DFT results

Task: estimate the r2SCAN result for orthorhombic La3CoGe2 [Pnma].
Answer: V_zz at the Co nucleus 7.81 ×10²¹ V/m², η of the EFG at Co 0.08, Co quadrupolar coupling constant C_Q (absolute value) 79.3 MHz and maximum cobalt nuclear quadrupole resonance (NQR) frequency 17.0 MHz

Q: What does r2SCAN+U shifted to the HSE06 gap give for CsCdUBr6 [P312]?
A: The theoretical absorption onset relative to the band gap is 0.20 eV, the photon energy at which the direct absorption coefficient reaches 10 μm⁻¹ is 2.59 eV, the α_dir(589 nm) is 0.00 per μm and the limiting efficiency of a 0.5-micrometre-thick solar cell based on the direct absorption spectrum is 8.4 %.

Q: What does r2SCAN give for orthorhombic EuPtSn [Pnma]?
A: The 11 component of the elastic stiffness tensor in Voigt notation is 123 GPa, the 12 component of the elastic stiffness tensor in Voigt notation is 49.5 GPa, the 13 component of the elastic stiffness tensor in Voigt notation is 65.7 GPa, the 22 component of the elastic stiffness tensor in Voigt notation is 149 GPa, the 23 component of the elastic stiffness tensor in Voigt notation is 82.8 GPa and the 33 component of the elastic stiffness tensor in Voigt notation is 136 GPa.

Q: What does r2SCAN + spin-orbit coupling give for LiCdBO3 [P-6]?
A: The spin splitting of the valence band is 0.00 meV and the spin splitting Δ_CB is 0.00 meV.

Q: What does r2SCAN give for tetragonal Pt2AgIn2 [P4/mbm]?
A: The real dielectric function ε_1(633 nm) is -9.7 and the imaginary dielectric function ε_2(633 nm) is 20.

Task: estimate the r2SCAN result for tetragonal Zr3Mn2Ag [P4/mmm].
Answer: ⟨V_Bader⟩(Zr) 17.6 Å^3, ⟨V_Bader⟩(Mn) 19.9 Å^3 and ⟨V_Bader⟩(Ag) 23.4 Å^3

Task: estimate the r2SCAN result for half-Heusler TiRhSb.
Answer: rigidity modulus 62.0 GPa, Young's modulus of elasticity 164 GPa, Poisson coefficient 0.32, theoretical density 7.96 g cm⁻³, modulus of hydrostatic compression 155 GPa and A^U 0.04

Q: What does HSE06 give for hexagonal CaPb2P2 [P63/mmc]?
A: The theoretical lowest direct bandgap is 0.81 eV, the theoretical band gap with SOC is 0.53 eV and the theoretical smallest direct gap including spin–orbit coupling (SOC) is 0.71 eV.

Q: What does r2SCAN give for cubic Rh6In2N [Fm-3m]?
A: The dip position in the reflection spectrum is 450 nm and the R at the reflectance dip is 44 %.

Task: estimate the r2SCAN result for hexagonal ZrPd3 [P63/mmc].
Answer: 11 component of the elastic stiffness tensor in Voigt notation 306 GPa, 12 component of the elastic stiffness tensor in Voigt notation 130 GPa, 13 component of the elastic stiffness tensor in Voigt notation 123 GPa, 33 component of the elastic stiffness tensor in Voigt notation 307 GPa and 44 component of the elastic stiffness tensor in Voigt notation 48.2 GPa

Task: estimate the r2SCAN+U result for orthorhombic MgCr2O(PO4)2 [Pnma].
Answer: m_e* along b 7.0 m_e and m_e* along a 19 m_e

Task: estimate the r2SCAN result for orthorhombic Sc2Mo3Si4 [Pnma].
Answer: 44 component of the elastic stiffness tensor in Voigt notation 128 GPa, 55 component of the elastic stiffness tensor in Voigt notation 109 GPa and 66 component of the elastic stiffness tensor in Voigt notation 97.8 GPa